| formula | space group | theory | result |
|---|---|---|---|
| triclinic C11H19ClNNbOSi | P-1 | r2SCAN+rVV10 | dNN(H–C) 1.08 Å; C–C nearest-neighbor distance 1.42 Å; dNN(N–C) 1.44 Å; dNN(Si–O) 1.64 Å; dNN(N–Nb) 1.76 Å; dNN(Nb–Cl) 2.39 Å |
| C38H34N6O2 | P-1 | r2SCAN+rVV10 | dNN(H–O) 0.98 Å; dNN(C–H) 1.08 Å; dNN(C–N) 1.17 Å; C–C nearest-neighbor distance 1.37 Å |
| C4H6Cl4N2Te | P-1 | r2SCAN+rVV10 | dNN(C–H) 1.09 Å; dNN(C–N) 1.15 Å; dNN(Te–Cl) 2.35 Å |
| monoclinic SnTaNbO6 | Cm | DFT-r2SCAN | dNN(Nb–O) 1.78 Å; dNN(Ta–O) 1.86 Å; dNN(Sn–O) 2.18 Å |
| trigonal Ba3CaTe2O9 | P-3m1 | DFT-r2SCAN | dNN(Te–O) 1.95 Å; dNN(Ca–O) 2.28 Å; dNN(Ba–O) 2.97 Å |
| LiTl2VBr6 | P-1 | r2SCAN+U+rVV10 | dNN(V–Br) 2.54 Å; dNN(Li–Br) 2.62 Å; dNN(Tl–Br) 3.32 Å |
| monoclinic BaZrGeO5 | C2/c | DFT-r2SCAN | dNN(Ge–O) 1.77 Å; dNN(Zr–O) 2.01 Å; dNN(Ba–O) 2.55 Å |
| rhombohedral BaNiRh2 | R3m | DFT-r2SCAN | Rh–Rh nearest-neighbor distance 2.51 Å; dNN(Ni–Rh) 2.52 Å; dNN(Ba–Ni) 2.98 Å |
| triclinic C16H38I2N4O2 | P-1 | r2SCAN+rVV10 | dNN(H–O) 0.97 Å; dNN(H–N) 1.03 Å; dNN(C–H) 1.09 Å; dNN(C–N) 1.28 Å; dNN(H–I) 2.55 Å |
| cubic ZrCoRuIn | F-43m | DFT-r2SCAN | dNN(Co–In) 2.76 Å; dNN(Zr–Co) 2.76 Å; dNN(Zr–Ru) 2.76 Å |
| Fr2NiVS4 | Fddd | r2SCAN+rVV10 | dNN(V–S) 2.17 Å; dNN(Ni–S) 2.23 Å; dNN(Fr–S) 3.57 Å |
| tetragonal Sc3Co2In | P4/mmm | DFT-r2SCAN | dNN(Sc–Co) 2.70 Å; dNN(Sc–In) 3.11 Å |
| ZrNi2Zn3 | P6/mmm | DFT-r2SCAN | Zn–Zn nearest-neighbor distance 2.44 Å; dNN(Ni–Zn) 2.47 Å; dNN(Zr–Ni) 2.82 Å |
| monoclinic Sc6Si2BiSe3 | C2/m | DFT-r2SCAN | dNN(Sc–Si) 2.68 Å; dNN(Sc–Se) 2.72 Å; dNN(Sc–Bi) 2.88 Å |
| tetragonal Mg4Cu3 | I4/mmm | DFT-r2SCAN | Cu–Cu nearest-neighbor distance 2.50 Å; dNN(Mg–Cu) 2.69 Å |
| monoclinic Zn3Mn6O16 | P21 | r2SCAN+U | dNN(Mn–O) 1.74 Å; dNN(Zn–O) 1.91 Å |